Simulation summary

Q: What does r2SCAN meta-GGA give for rhombohedral AlGa2InSb4 (space group R3m, no. 160)?
A: The heat of formation is -0.22 eV atom⁻¹.

Q: What does DFT-LDA give for GeZrO3 (space group Pm-3m)?
A: The calculated band gap is 1.45 eV.